Calculated properties

* Sr3Ga2O6 [R-3m, rhombohedral]: HSE06 calculated min. direct gap 4.44 eV, calculated SOC-corrected band gap 4.39 eV
* PtGe2 [Cmce]: r2SCAN incompressibility 135 GPa